Simulation summary

Ni2Si(101) on GaP(110) / r2SCAN+rVV10 (remark: this method failed a lab check: work of separation) / W_sep: 2.02 J/m2
amorphous La0.8Si0.2O1.6 on 4H-SiC / r2SCAN with hybrid band edges (remark: a learned potential made the glass) / valence band offset (hole barrier): 1.796 eV
AlF3(0001)/PbO(100) junction / r2SCAN+rVV10 with HSE06 band edges / valence-band offset (film minus the substrate): -8.96 eV / conduction-band offset (film minus the substrate): -1.12 eV
AgInS2(101)/AgInSe2(101) junction / HSE (remark: not checked against measurements) / valence-band offset (film minus the substrate): -0.37 eV / conduction-band offset (film minus the substrate): 0.20 eV
ZnSnAs2(110) on AlAs(110) / r2SCAN+rVV10 / W_sep: 1.75 J/m2 / shortest interfacial contact distance: 2.43 Å / interface dipole: 0.01 eV
PrOCl(001)/InSe(0001) [P-6m2] junction / r2SCAN+rVV10 with HSE06 band edges (remark: 4f levels left out) / valence-band offset (film minus the substrate): -2.28 eV / conduction-band offset (film minus the substrate): 2.51 eV
a-Al2O3/crystalline Mo3Zr interface, interfacial oxygen 7 nm⁻² / r²SCAN (remark: a learned potential made the glass) / work function of the metal surface exposed by separating the interface: 4.537 eV / W_sep (unrelaxed): 2.222 J/m2
YB2/InAlAs2(110) stack / r2SCAN with HSE06 band edges (remark: this method failed its lab check) / barrier height Φ_Bn: 0.39 eV / barrier height Φ_Bp: 0.97 eV
PrH2(110) on SnO(001) / r2SCAN+rVV10 (remark: this method failed a lab check: work of separation) / W_sep: 0.69 J/m2
a-HfSiO4/In3Rh interface / r2SCAN with HSE06 band edges (remark: a learned potential made the glass; doubtful) / barrier height Φ_Bp: 4.512 eV
I4/mcm CuAl2(110) on P63/mmc WS2(0001) / r2SCAN+rVV10 with HSE06 band edges (remark: this method failed a lab check: a barrier's change between two metals on one substrate) / barrier height Φ_Bn: 0.54 eV / barrier height Φ_Bp: 0.96 eV
PdGa5 on AlGaN2(0001) / r²SCAN / areal energy density of the interface: 1.06 J/m2
Pd7Se4(100)/La2Hf2O7(110) Schottky contact / r2SCAN+rVV10 with HSE06 band edges (remark: this method failed a lab check: a barrier's change between two metals on one substrate) / barrier height Φ_Bn: 3.09 eV / barrier height Φ_Bp: 2.82 eV
TiSe2(0001) on PbZrO3(011) / r2SCAN+rVV10 (remark: this method failed a lab check: work of separation) / W_sep: 0.28 J/m2
Fm-3m Ir(111) on P42/mnm Bi2MgO6(101) / r2SCAN+rVV10 (remark: this method failed a lab check: work of separation) / W_sep: 3.12 J/m2
ZrB2(0001)/Zr3N4(100) Schottky contact / r2SCAN+rVV10 with HSE06 band edges (remark: this method failed a lab check: a barrier's change between two metals on one substrate) / barrier height Φ_Bn: 0.55 eV / barrier height Φ_Bp: 1.41 eV
MgAl2Se4/MoTeS vdW heterojunction / r2SCAN+rVV10 with HSE06 band edges (remark: this method failed a lab check: barrier for holes) / valence-band offset (bottom layer minus the top layer): -0.822 eV
Ti5Se4(110) on HoMg(100) / r2SCAN+rVV10 / W_sep: 1.68 J/m2 / shortest interfacial contact distance: 2.77 Å / contact potential difference Φ(film) − Φ(substrate): 0.51 eV
F-43m BN(110) on P63/mmc LiO(10-12) / r2SCAN+rVV10 / W_sep: 1.38 J/m2 / shortest interfacial contact distance: 1.49 Å / interface dipole: 1.33 eV
Fe(110) bonded to Ru-terminated RuSi(111) / r2SCAN+rVV10 / W_sep: 3.98 J/m2 / min(W_sep, 2γ_metal): 3.98 J/m2 / wetting angle θ: 66 degrees / interface spacing: 1.95 Å
VNi2Ga/InAs(110) stack / r²SCAN / areal energy density of the interface: 0.70 J/m2
YAg(110) on Bi2Sn2O7(110) / r2SCAN+rVV10 / shortest interfacial contact distance: 2.10 Å / interface dipole: -1.06 eV
TiTe2(0001) on RbIO3(11-20) / r2SCAN+rVV10 / shortest interfacial contact distance: 3.08 Å / interface dipole: 0.05 eV
Ga substituting for Si at the type-A CoSi2(111)/Si(111) interface, 1.95×10¹⁴ per cm² / r²SCAN (remark: the contact is strongly strained; an idealized interface; this method failed its lab check) / energy change on moving the impurity from the main interface site to the Co site in the bulk of CoSi2: 0.78 eV / energy change on moving the impurity from the main interface site to the Si site in the bulk of CoSi2: 0.64 eV
P-6m2 WC(10-10) on F-43m GaN(100) / r2SCAN+rVV10 (remark: this method failed a lab check: work of separation) / W_sep: 4.11 J/m2
CdSiAs2(110)/InGaP2(112) [zincblende (110)] junction, lattice match 3 / r2SCAN+rVV10 with dielectric-dependent hybrid r2SCAN band edges (remark: not checked against measurements) / valence-band offset (film minus the substrate): 0.20 eV / conduction-band offset (film minus the substrate): -0.16 eV
a-Al2O3/largely disordered SrTi interface, interfacial oxygen 7 nm⁻² / r²SCAN (remark: a learned potential made the glass; this method failed its lab check) / effective work function: 3.280 eV
Rh2Ge on β-Ga2O3(100) / r²SCAN / areal energy density of the interface: 1.87 J/m2
LaSi2/InGaAs2(001) stack / r²SCAN / areal energy density of the interface: -0.47 J/m2
a-ZrO2/crystalline AlTa interface, interfacial oxygen 7 nm⁻² / r²SCAN (remark: a learned potential made the glass; this method failed its lab check) / effective work function: 3.702 eV
Si0.4375Ge0.5Sn0.0625–Ge heterointerface (substrate: Si0.25Ge0.75(001)) / HSE06+SOC / conduction-band offset (second layer minus the first layer): 0.127 eV / valence-band offset (first layer minus the second layer): -0.299 eV / calculated E_g(first layer): 0.875 eV / calculated E_g(second layer): 0.704 eV
CsH(100)/Ca2SnO4(101) junction / r2SCAN+rVV10 with HSE06 band edges / valence-band offset (film minus the substrate): 1.27 eV / conduction-band offset (film minus the substrate): 0.01 eV